Calculated properties

ordered Ca₀.₂Sr₀.₈O (space group #12) by rigid-ion Morse (force field) -> Voigt–Reuss–Hill shear modulus 45.09 GPa, aggregate Young's modulus Y (VRH) 114.4 GPa, νH 0.268, longitudinal acoustic velocity (polycrystalline average) 5.447 km s⁻¹, vt (polycrystal) 3.065 km s⁻¹, θD from elastic constants 400.6 K
Ag2ZnGeS2Se2 (space group Fmm2) by MACE-MPA-0+D3(BJ) (machine-learned potential) -> Voigt–Reuss–Hill shear modulus 12.78 GPa, aggregate Young's modulus Y (VRH) 35.69 GPa, νH 0.396, longitudinal acoustic velocity (polycrystalline average) 3.771 km s⁻¹, vt (polycrystal) 1.565 km s⁻¹, θD from elastic constants 185.6 K
Mo2InC (space group R3m) by PET-OMAD-S (machine-learned potential) -> Voigt–Reuss–Hill shear modulus 79.15 GPa, aggregate Young's modulus Y (VRH) 204.9 GPa, stiffness matrix element C11 266.8 GPa, stiffness matrix element C12 116.1 GPa, stiffness matrix element C13 110.1 GPa, stiffness matrix element C33 290.1 GPa
ZnAu₂IrSc₄ (space group #166) by PET-OMAD-S (machine-learned potential) -> Voigt–Reuss–Hill shear modulus 40.96 GPa, aggregate Young's modulus Y (VRH) 109.5 GPa, stiffness matrix element C11 181.6 GPa, stiffness matrix element C12 85.44 GPa, stiffness matrix element C13 65.89 GPa, stiffness matrix element C33 203.8 GPa
Zr₃Ca₂O₈ (space group #12) by rigid-ion Morse (force field) -> Voigt–Reuss–Hill shear modulus 43.27 GPa, aggregate Young's modulus Y (VRH) 115.5 GPa, νH 0.334, longitudinal acoustic velocity (polycrystalline average) 6.432 km s⁻¹, vt (polycrystal) 3.209 km s⁻¹, θD from elastic constants 438.1 K
Bi₂YbO₄I (space group #123) by DFT-r2SCAN -> Voigt–Reuss–Hill shear modulus 26.98 GPa, aggregate Young's modulus Y (VRH) 68.26 GPa, stiffness matrix element C11 129.3 GPa, stiffness matrix element C12 82.47 GPa, stiffness matrix element C13 21.07 GPa, stiffness matrix element C33 39.29 GPa
In5Ga3As8 (space group C2/m) by SevenNet-0 (machine-learned potential) -> Voigt–Reuss–Hill shear modulus 26.08 GPa, aggregate Young's modulus Y (VRH) 68.99 GPa, νH 0.323, longitudinal acoustic velocity (polycrystalline average) 3.909 km s⁻¹, vt (polycrystal) 2.000 km s⁻¹, θD from elastic constants 238.0 K
Li₂CsBr₃ (space group #115) by DFT-PBEsol -> Voigt–Reuss–Hill shear modulus 8.56 GPa, aggregate Young's modulus Y (VRH) 22.31 GPa, stiffness matrix element C11 31.90 GPa, stiffness matrix element C12 9.67 GPa, stiffness matrix element C13 15.63 GPa
CrCo2 (space group Pnma) by MACE-MPA-0 (machine-learned potential) -> Voigt–Reuss–Hill shear modulus 109.5 GPa, aggregate Young's modulus Y (VRH) 285.2 GPa, νH 0.302, longitudinal acoustic velocity (polycrystalline average) 6.615 km s⁻¹, vt (polycrystal) 3.525 km s⁻¹, θD from elastic constants 532.6 K
Ta4MoSi3 (space group I4/mcm) by SevenNet-l3i5 (machine-learned potential) -> Voigt–Reuss–Hill shear modulus 73.63 GPa, aggregate Young's modulus Y (VRH) 196.6 GPa, stiffness matrix element C11 347.2 GPa, stiffness matrix element C12 131.4 GPa, stiffness matrix element C13 132.7 GPa, stiffness matrix element C33 304.4 GPa
ordered Mg₀.₁₂₅Hg₀.₈₇₅S₀.₆₂₅Se₀.₃₇₅ (space group #156) by SevenNet-0 (machine-learned potential) -> Voigt–Reuss–Hill shear modulus 12.51 GPa, aggregate Young's modulus Y (VRH) 34.38 GPa, stiffness matrix element C11 64.38 GPa, stiffness matrix element C12 40.19 GPa, stiffness matrix element C13 32.51 GPa, stiffness matrix element C33 71.98 GPa
Au₅Mn (space group #38) by PET-OMat-S (machine-learned potential) -> Voigt–Reuss–Hill shear modulus 23.72 GPa, aggregate Young's modulus Y (VRH) 66.96 GPa, highest Gamma-point phonon wavenumber of the calculated cell 157.6 cm⁻¹, νH 0.412, longitudinal acoustic velocity (polycrystalline average) 3.098 km s⁻¹, vt (polycrystal) 1.201 km s⁻¹
Au₂Cr (space group #139) by MACE-MPA-0 (machine-learned potential) -> Voigt–Reuss–Hill shear modulus 37.08 GPa, aggregate Young's modulus Y (VRH) 100.5 GPa, νH 0.355
Zn₂Co₃Si (space group #164) by PET-OMat-S (machine-learned potential) -> Voigt–Reuss–Hill shear modulus 85.61 GPa, aggregate Young's modulus Y (VRH) 222.5 GPa, stiffness matrix element C11 320.2 GPa, stiffness matrix element C12 138.4 GPa, stiffness matrix element C13 102.5 GPa, stiffness matrix element C33 339.8 GPa
Ga₂CuPSe₂ (space group #119) by PET-MAD-S 1.6 (machine-learned potential) -> Voigt–Reuss–Hill shear modulus 33.81 GPa, aggregate Young's modulus Y (VRH) 87.03 GPa, stiffness matrix element C11 120.6 GPa, stiffness matrix element C12 29.70 GPa, stiffness matrix element C13 53.53 GPa, stiffness matrix element C33 99.04 GPa
GaMnHfC (space group #187) by MACE-MPA-0 (machine-learned potential) -> Voigt–Reuss–Hill shear modulus 68.66 GPa, aggregate Young's modulus Y (VRH) 172.6 GPa, stiffness matrix element C11 221.6 GPa, stiffness matrix element C12 77.11 GPa, stiffness matrix element C13 86.66 GPa, stiffness matrix element C33 142.3 GPa
In₃Y₂Ce (space group #123) by PET-OMat-S (machine-learned potential) -> Voigt–Reuss–Hill shear modulus 29.72 GPa, aggregate Young's modulus Y (VRH) 74.60 GPa, stiffness matrix element C11 70.78 GPa, stiffness matrix element C12 29.00 GPa, stiffness matrix element C13 46.35 GPa, stiffness matrix element C33 82.46 GPa
Hf2TiVO8 (space group C2/m) by PET-OMat-S (machine-learned potential) -> Voigt–Reuss–Hill shear modulus 102.4 GPa, aggregate Young's modulus Y (VRH) 264.5 GPa, νH 0.292, longitudinal acoustic velocity (polycrystalline average) 7.083 km s⁻¹, vt (polycrystal) 3.839 km s⁻¹, θD from elastic constants 562.9 K
Au2CuPbTe4 (space group I-42m) by PET-MAD-S 1.6 (machine-learned potential) -> Voigt–Reuss–Hill shear modulus 9.85 GPa, aggregate Young's modulus Y (VRH) 27.72 GPa, stiffness matrix element C11 57.16 GPa, stiffness matrix element C12 45.88 GPa, stiffness matrix element C13 46.86 GPa, stiffness matrix element C33 54.26 GPa
Fe2Co2In (space group R-3m) by DFT-PBEsol -> Voigt–Reuss–Hill shear modulus 65.37 GPa, aggregate Young's modulus Y (VRH) 174.5 GPa, stiffness matrix element C11 311.6 GPa, stiffness matrix element C12 122.5 GPa, stiffness matrix element C13 112.1 GPa, stiffness matrix element C33 271.6 GPa
Cd4S2SeTe (space group P3m1) by Stillinger-Weber (force field) -> Voigt–Reuss–Hill shear modulus 30.34 GPa, aggregate Young's modulus Y (VRH) 76.45 GPa, stiffness matrix element C11 92.94 GPa, stiffness matrix element C12 33.19 GPa, stiffness matrix element C13 30.75 GPa, stiffness matrix element C33 102.7 GPa
Pd₆CoTa (space group #187) by PET-OMat-S (machine-learned potential) -> Voigt–Reuss–Hill shear modulus 63.28 GPa, aggregate Young's modulus Y (VRH) 170.3 GPa, stiffness matrix element C11 282.0 GPa, stiffness matrix element C12 136.8 GPa, stiffness matrix element C13 126.4 GPa, stiffness matrix element C33 316.2 GPa
Ni2Mo (space group P63/mmc) by EAM (force field) -> Voigt–Reuss–Hill shear modulus 59.86 GPa, aggregate Young's modulus Y (VRH) 159.3 GPa, stiffness matrix element C11 251.5 GPa, stiffness matrix element C12 113.8 GPa, stiffness matrix element C13 106.6 GPa, stiffness matrix element C33 252.2 GPa
ordered Mg₀.₇₅Cd₀.₂₅O (space group #65) by DFT-HSE06 -> Voigt–Reuss–Hill shear modulus 96.88 GPa, aggregate Young's modulus Y (VRH) 241.6 GPa, νH 0.247, longitudinal acoustic velocity (polycrystalline average) 7.579 km s⁻¹, vt (polycrystal) 4.396 km s⁻¹, θD from elastic constants 667.0 K
Rb6OSe2 (space group P-3m1) by MACE-MPA-0 (machine-learned potential) -> Voigt–Reuss–Hill shear modulus 8.87 GPa, aggregate Young's modulus Y (VRH) 22.03 GPa, stiffness matrix element C11 28.22 GPa, stiffness matrix element C12 6.28 GPa, stiffness matrix element C13 8.18 GPa, stiffness matrix element C33 26.53 GPa
Mo₆C₅ (space group #12), keeping the Nb₆C₅ lattice by SevenNet-l3i5 (machine-learned potential) -> Voigt–Reuss–Hill shear modulus 47.07 GPa, aggregate Young's modulus Y (VRH) 126.8 GPa, νH 0.347, longitudinal acoustic velocity (polycrystalline average) 5.096 km s⁻¹, vt (polycrystal) 2.469 km s⁻¹, θD from elastic constants 356.6 K
GaRu₃Ge₂ (space group #191) by DFT-PBEsol -> Voigt–Reuss–Hill shear modulus 50.35 GPa, aggregate Young's modulus Y (VRH) 138.5 GPa, stiffness matrix element C11 239.3 GPa, stiffness matrix element C12 195.6 GPa, stiffness matrix element C13 118.9 GPa, stiffness matrix element C33 315.3 GPa
Al₂Ga₂B₃As₇ (space group #160) by MACE-MPA-0 (machine-learned potential) -> Voigt–Reuss–Hill shear modulus 33.78 GPa, aggregate Young's modulus Y (VRH) 87.77 GPa, stiffness matrix element C11 110.7 GPa, stiffness matrix element C12 45.56 GPa, stiffness matrix element C13 46.95 GPa, stiffness matrix element C33 165.9 GPa
MgMn2B2 (space group I4/mmm) by MACE-MPA-0 (machine-learned potential) -> Voigt–Reuss–Hill shear modulus 66.74 GPa, aggregate Young's modulus Y (VRH) 172.6 GPa, stiffness matrix element C11 180.4 GPa, stiffness matrix element C12 114.5 GPa, stiffness matrix element C13 95.99 GPa, stiffness matrix element C33 293.6 GPa
LuOF (space group #166) by MACE-MPA-0 (machine-learned potential) -> Voigt–Reuss–Hill shear modulus 74.08 GPa, aggregate Young's modulus Y (VRH) 190.6 GPa, stiffness matrix element C11 251.7 GPa, stiffness matrix element C12 98.54 GPa, stiffness matrix element C13 105.3 GPa, stiffness matrix element C33 220.2 GPa
Ti₂HfN (space group #65) by SevenNet-l3i5 (machine-learned potential) -> Voigt–Reuss–Hill shear modulus 41.72 GPa, aggregate Young's modulus Y (VRH) 111.6 GPa, νH 0.338, longitudinal acoustic velocity (polycrystalline average) 4.619 km s⁻¹, vt (polycrystal) 2.288 km s⁻¹, θD from elastic constants 309.9 K
PtPd₂Y₃Li₃Si₃ (space group #9) by PET-OMAD-S (machine-learned potential) -> Voigt–Reuss–Hill shear modulus 28.63 GPa, aggregate Young's modulus Y (VRH) 78.47 GPa, highest Gamma-point phonon wavenumber of the calculated cell 375.1 cm⁻¹, energy per atom referenced to the Imm2 atomic arrangement 0.020 meV per atom, νH 0.371, longitudinal acoustic velocity (polycrystalline average) 4.597 km s⁻¹